First-principles data

According to r2SCAN, Hg_Al (next to 6 Al, 3 Ta and 3 Ti) in Ti3Ta2Al2C3 (No. 160) (1 in every 8 substituted) has a mean density of states in a window of roughly ±0.4 eV centred on E_F of 0.339 states/eV per atom.